- V2Se2BrCl [Pm]: optB88-vdW (remark: doubtful: it includes the strain energy of another functional's geometry) enthalpy of mixing ΔH_mix from the P21/m end members VSeBr and VSeCl -6.755 meV atom⁻¹